According to r2SCAN+rVV10, Ag₃Rb₄Cl₁₀ (I4/mmm) has a volume of 27.1 Å³/atom.